Compound  Symmetry  Case  Method  Result
Tl2MnF4  P4122  -  PBE+U  net magnetization 0.71 Bohr magnetons per atom
Ge7Si3  No. 160  -1.5% biaxial strain in the (0001) plane  Tersoff (force field)  atomic volume 21.3 Å3/atom